{"formula": "HF on amorphous SiO₂ with 4.1 OH/nm²", "case": "molecularly adsorbed at 0.69 per nm²", "xc": "rev-vdW-DF2//r²SCAN+rVV10", "remark": "the same calculation in r2SCAN+rVV10 missed its lab check; one small patch, and a learned potential made the glass; the surface is metastable, as it has a lower form", "electronic adsorption energy ΔE_ads, exothermic negative [eV]": -0.69}
{"formula": "V_N near the interfaces of Si₃N₄ on polar-terminated GaN", "case": "Si₃N₄/GaN interface #2 (N-polar, (000-1)), 4.0 Å on the amorphous Si₃N₄ side, bonded to 3 Si", "xc": "HSE06", "remark": "one site in one model; this method missed its lab check", "isotropic hyperfine coupling constant A_iso of the 29Si nucleus with the most spin density, charge state +2 [MHz]": -859.8}
{"formula": "gaseous Zr(N(CH3)2)4", "xc": "ωB97X-D3(BJ)", "electric dipole moment [D]": 0.02}
{"formula": "gas-phase reaction Mo(iPr)Cl5 → MoCl5 + iPr", "xc": "PBE0-D3(BJ)", "ΔH_diss(298 K) of the bond [kJ/mol]": 45.4, "entropy change of the reaction at 298 K and 1 bar [J/(mol K)]": 204}
{"formula": "gas-phase dissociative ionization e⁻ + SeHMe → SeH + CH3⁺ + 2 e⁻", "xc": "PBE0-D3(BJ)//ωB97X-D3(BJ)", "remark": "not checked against measurements", "reaction threshold energy from thermochemistry at 0 K [eV]": 12.64}
{"formula": "the aqueous cleavage of the Si-N bond of Si(OH)3-NHSi(OH)3 (a cluster model of silicon nitride) by water (helped by H3PO4)", "case": "3 further explicit waters, etchant at 1 mol/L, associative path", "xc": "ωB97M-V/C-PCM//B3LYP-D4", "remark": "this method missed its lab check", "Gibbs free energy of the reactant complex relative to the separated reactants at 25 °C [kJ/mol]": 27.0, "Gibbs free energy of the first transition state (Si-O bond formation) relative to the separated reactants at 25 °C [kJ/mol]": 54.0, "G_rel of the intermediate (adduct, 25 °C, separated reactants as reference) [kJ/mol]": 30.1, "Gibbs energy ΔG of the post-reactive complex relative to the reactants at infinite separation (25 °C) [kJ/mol]": -41.0}
{"formula": "(-111)-oriented monoclinic HfO₂ after surface hydroxylation (2.3 × 10¹⁴ terminal and 2.3 × 10¹⁴ bridging OH groups/cm²)", "case": "C atom (bonded to 3 H, N and Hf) of intact adsorbed Hf(NEtMe)4, adsorbed at a surface density of 0.76 × 10¹⁴ per cm²", "xc": "r²SCAN+rVV10", "shortest C–H bond length [Å]": 1.09, "longest C–H bond [Å]": 1.10, "r(C-N) [Å]": 1.48, "r(C-Hf) [Å]": 2.65, "height above the topmost non-hydrogen atom of the adsorbate-free surface [Å]": 1.0}
{"formula": "gas-phase reaction MoHBr3 → MoBr2 + HBr", "xc": "transition-state theory on ωB97M-V", "remark": "not checked against measurements; unsure, as CCSD(T) disagrees; spin-contaminated; the products need a change of spin", "base-10 logarithm of the high-pressure limiting rate constant (in s⁻¹) at 200 °C": -11.7, "base-10 logarithm of the high-pressure limiting rate constant (in s⁻¹) at 300 °C": -7.1, "base-10 logarithm of the high-pressure limiting rate constant (in s⁻¹) at 400 °C": -3.9}
{"formula": "β-Si₃N₄", "case": "carbon interstitial defect, charge +1, spin 1/2, about C1 symmetry, nucleus: Si with 3 N at 1.71 to 1.74 Å and 1 C at 1.82 Å, 1.82 Å from the atom with the most spin", "xc": "HSE06", "∫(ρ↑ − ρ↓) dV over the atom's Voronoi cell [electrons]": 0.010, "atomic s spin population ρ_s (PAW sphere) [electrons]": -0.005, "integrated p spin density inside the atomic PAW sphere [electrons]": -0.008, "d contribution to the site's PAW-sphere spin magnetisation [electrons]": 0.007}
{"formula": "surface reaction NH₃* → NH₂* + H* over Rh(111) in the presence of 1.3 adsorbed acac groups per nm²", "case": "1.57 nm² cell, acac: acetylacetonate", "xc": "harmonic transition-state theory on r²SCAN+rVV10//rev-vdW-DF2", "remark": "the same calculation in rev-vdW-DF2 missed its lab check on clean surfaces' barriers; any barrier to entering the layer is left out; the slab's lower magnetic state isn't used", "log10 of the probability of reaction per impinging gas molecule at 300 °C, provided the layer does not block it": -2.2}
{"formula": "reaction in which peracetic acid oxidizes the Si–Sn bond of the SiGeSn model cluster Si(OH)₃–SnH₃ in water", "case": "stepwise oxidative pathway, 1 M etchant, 3 added explicit waters", "xc": "LC-ωPBE-D3(BJ)/SMD//B3LYP-D4", "remark": "this method missed its lab check", "Gibbs energy ΔG of the post-reactive complex relative to the reactants at infinite separation (25 °C) [kJ/mol]": -457.9}
{"formula": "H_i in a-In-Ga-Zn-O (In:Ga:Zn = 2:3:1)", "case": "S1 (174-atom structural model)", "xc": "r²SCAN + transition-state theory", "remark": "a learned potential made the glass; not checked against measurements", "H/D diffusivity ratio, D_H/D_D, at 100 °C": 1.9, "H/D diffusivity ratio, D_H/D_D, at 200 °C": 1.8, "H/D diffusivity ratio, D_H/D_D, at 300 °C": 1.7, "H/D diffusivity ratio, D_H/D_D, at 400 °C": 1.7}
{"formula": "Lu-doped rocksalt Al₀.₇₅Sc₀.₂₅N with 4.17% of the cation sites substituted", "case": "0 GPa, Al₃₄Sc₁₂Lu₂N₄₈ quasirandom supercell, single configuration", "xc": "r²SCAN+rVV10", "effective coordination number of N": 5.8, "average bond length l_av of N [Å]": 2.091}
{"formula": "O vacancy whose neighbors include 2 N in place of 2 O, near the interface of a-HfO₂ on a-In₂O₃", "case": "within non-crystalline In₂O₃, 0.6 Å from interface no. 1", "xc": "HSE06", "remark": "one site in one model", "total spin magnetisation in charge state +4 [μB]": 0.00}
{"formula": "reaction Ni(Me-amd)* + H* → Ni* + HMe-amd* on Ni/Si-terminated NiSi(111)", "case": "HMe-amd: N,N'-dimethylacetamidine, Me-amd: N,N'-dimethylacetamidinate", "xc": "RPBE//rev-vdW-DF2", "remark": "the saddle is only one stage's, and another may be higher; DFT didn't follow the whole path", "activation energy E_a (reference: reactants adsorbed separately) [eV]": 1.58}
{"formula": "the reaction MoO2Cl2* + SiH3* → MoO2Cl* + SiH3Cl* on Mo/Si-terminated tetragonal MoSi2(110)", "xc": "harmonic transition-state theory on rev-vdW-DF2", "remark": "this method missed its lab check on barriers", "log10 of the forward rate constant in s⁻¹ at 200 °C, per site at unit coverages": 6.2, "log10 of the forward rate constant in s⁻¹ at 300 °C, per site at unit coverages": 7.5, "log10 of the forward rate constant in s⁻¹ at 400 °C, per site at unit coverages": 8.4, "log10 of the reverse reaction rate per site in s⁻¹ at unit coverages and 300 °C": 8.1}
{"formula": "MeNH2 adsorbed on Si(100)-(2×1), with one H on each dimer atom", "case": "molecularly adsorbed at 0.85 per nm²", "xc": "rev-vdW-DF2//r²SCAN+rVV10", "remark": "not checked against measurements", "electronic adsorption energy ΔE_ads, exothermic negative [eV]": -0.27}
{"formula": "Mo(CO)₂(NO)(ads) → Mo(CO)₂(ads) + NO(ads) on Mo(321)", "xc": "rev-vdW-DF2", "remark": "this method puts whole depositions too far uphill", "reaction energy for separately adsorbed reactants and products [eV]": 0.07}
{"formula": "the reaction Al(CH3)2* + TiI4* → Al(CH3)2I* + TiI3* on Al-terminated Al3Ti(110)", "xc": "rev-vdW-DF2", "remark": "this method puts whole depositions too far uphill; an adsorbate has partly split", "reaction energy for separately adsorbed reactants and products [eV]": -0.03}
{"formula": "GeH₄/β-Ga₂O₃(010) (clean surface)", "case": "molecularly adsorbed at 0.73 per nm²", "xc": "rev-vdW-DF2//r²SCAN+rVV10", "remark": "not checked against measurements; the surface is metastable, as it has a lower form; at best metastable, as a reacted form is lower in r2SCAN+rVV10", "electronic adsorption energy ΔE_ads, exothermic negative [eV]": -0.57}
{"formula": "Co", "sg": "P6₃/mmc, hexagonal", "case": "free-standing 0.58 nm diameter [0001] nanowire, 10-atom repeat unit, axial transport at 300 K", "xc": "r²SCAN on rescaled PBEsol geometries", "remark": "not checked against measurements; a lower magnetic state may have been missed; another spin state competes", "ballistic conductance at E − E_F = -0.2 eV [G₀]": 4.58, "ballistic conductance at E − E_F = -0.1 eV [G₀]": 4.49, "ballistic conductance at E − E_F = +0.1 eV [G₀]": 4.78, "ballistic conductance at E − E_F = +0.2 eV [G₀]": 5.59}
{"formula": "CsCl-type ZnLa", "case": "after r2SCAN structural relaxation", "xc": "PBEsol + Boltzmann transport with a constant relaxation time", "remark": "the same calculation in r2SCAN missed its lab check on Hall coefficients for a constant mean free path; the lattice has imaginary phonons at 295 K in one or more functionals", "normal Hall coefficient at 295 K (low field, negative for n-type conduction) [×10⁻¹⁰ m³/C]": -1.80}
{"formula": "Ti in the core of a Σ7 (0001) twist GB in hexagonal close-packed Ru", "case": "solute in place of Ru, solute density per area 0.75 nm⁻²", "xc": "r²SCAN", "closest Ti-Ru approach [Å]": 2.55, "Bader charge on the titanium solute [e]": 1.45, "expansion normal to the boundary relative to the clean boundary [Å]": 0.01}
{"formula": "ZrO₂ in the polar orthorhombic Pca2_1 structure with Y replacing 3.12% and Sc replacing 3.12% of the cations, charge-balanced by vacancies on 1.56% of the O sites", "case": "σ = 0, one Zr₃₀YScO₆₃ SQS supercell, coherent polarization reversal with polar/spacer layer exchange", "xc": "HSE06 on r²SCAN+rVV10 geometries", "remark": "not checked against measurements", "energy barrier to polarisation reversal, ΔE_b [meV per formula unit]": 35.0}
{"formula": "the reaction CH3C(N)CH2O* → CH3C(CH2)N* + O* on Cu(111)", "xc": "RPBE//rev-vdW-DF2", "intrinsic activation energy of the surface step, from the adsorbed reactant [eV]": 1.23}
{"formula": "free pair of neutral chlorine and selenium atoms", "case": "lowest electronic state found, head-on collision, vs. center-of-mass energy", "xc": "scalar-relativistic CCSD(T)", "remark": "not checked against measurements", "distance of closest approach r_0 at E = 1 eV [Å]": 1.689, "distance of closest approach r_0 at E = 3 eV [Å]": 1.619, "distance of closest approach r_0 at E = 10 eV [Å]": 1.470, "distance of closest approach r_0 at E = 30 eV [Å]": 1.274, "distance of closest approach r_0 at E = 100 eV [Å]": 1.011, "distance of closest approach r_0 at E = 300 eV [Å]": 0.748}
{"formula": "interstitial H near the interface of amorphous HfO2 on amorphous InGa3Zn2O8", "case": "3.4 Å into the amorphous HfO2 from interface 2, bonded to 1 O at charge +1, bonded to 2 Hf at charge -1", "xc": "HISS", "remark": "one site in one model; a metastable level in HSE06; the same calculation in HSE06 missed its lab check", "Fermi level above the amorphous InGa₃Zn₂O₈ VBM at which charge states 0 and -1 have equal formation energy [eV]": 2.57}
{"formula": "Ir", "sg": "Fm-3m, cubic", "case": "jump of one solute Sn atom into a neighboring Ir vacancy, jump vector (0, 0.5, 0.5) in fractional coordinates, jump length 2.72 Å", "xc": "r²SCAN + a wind-force scattering model", "remark": "this method missed its lab check; its sign is often wrong in transition metals", "electromigration wind-force coefficient K, Z*_wind × ρ, with j parallel to the jump vector (negative = force in the direction of electron flow) [μΩ-cm]": 66}
{"formula": "titanium cluster (n = 6) on a bare GaN(10-10) substrate", "case": "lowest-energy isomer identified, without surface reaction", "xc": "rev-vdW-DF2", "remark": "the same calculation in r2SCAN+rVV10 missed its lab check; a larger cell may hold a lower, longer shape; rests on an intact structure that is metastable against reacting with the surface", "island binding energy per atom with respect to well-separated adatoms (> 0 if bound) [eV]": -0.05, "binding energy of one atom to the rest of the adsorbed cluster, relative to an isolated adatom (positive if bound) [eV]": 0.08, "ΔE per atom relative to bulk metal [eV]": 0.58, "mean adsorption energy per atom relative to free atoms (positive = exothermic) [eV]": 4.80, "splitting energy into 3-atom + 3-atom adsorbed clusters [eV]": -0.69}
{"formula": "InGaZnO4", "sg": "P2/m", "case": "Ir on Ga's site, Ga and Zn ordered in rows, charge +1, spin 1/2, about Cs symmetry, nucleus: Ir with 5 O at 1.89 to 2.06 Å, part of the defect and with the most spin", "xc": "HSE06", "remark": "transition-metal guests' couplings missed their lab check; much of the isotropic part may be the PAW potential's error; the PAW potential made test molecules' isotropic parts too large; the orbital term is left out, and may be large; the isotropic part lacks core polarization; in a test radical the isotropic part was over 25% off the all-electron value", "principal ¹⁹³Ir hyperfine coupling constant (smallest in magnitude) [MHz]": -49.6, "intermediate-magnitude principal value of the ¹⁹³Ir hyperfine tensor [MHz]": -73.2, "largest-magnitude principal component of the Ir-193 HFC tensor [MHz]": -135}
{"formula": "gas-phase ion-pair dissociation e⁻ + AsOCl₃ → AsOCl₂⁺ + Cl⁻ + e⁻", "xc": "B2GP-PLYP-D3(BJ)//ωB97X-D3(BJ)", "remark": "not checked against measurements", "reaction threshold energy from thermochemistry at 0 K [eV]": 8.80}
{"formula": "N on O's site in amorphous In-Ga oxide (In:Ga = 2:1)", "case": "charge 0, with N bonded to Ga at 1.91 Å, Ga at 1.94 Å, In at 2.28 Å", "xc": "r²SCAN", "remark": "a learned potential made the glass", "atoms-in-molecules (AIM) charge on that nitrogen atom [e]": -1.13}